Computed values

DFT-PBEsol gives Ta2MoLi [Fm-3m] an E_f of 0.24 eV/atom.

GW (G0W0 from PBE) gives GeSiO4 [P21/c] (+2% uniaxial strain along [001]) a theoretical E_g of 4.91 eV.

DFT (LDA) predicts that InGaPSb [P3m1, #156] (-1.2% biaxial strain parallel to (0001)) has an E_strain of 3.443 meV per atom and an average in-plane stress (tensile positive) of -1.777 GPa.

revPBE+D3(BJ) predicts that GaAs (gallium(III) arsenide) [P63/mmc, #194] has an E_f of -0.03 eV/atom. As measured, GaAs (F-43m) has a formation enthalpy of -17.7 kcal/mol (298 K).